Calculations on Cr1 Ga2 Ni1 Rh4 (space group P4/mmm, no. 123) with TASK yield a net magnetic moment of 0.6 μB/atom.
With r²SCAN, we obtain for Mg4 Mn3 S6 Se1 (space group R3m, no. 160) a net magnetic moment of 1.1 μB/atom.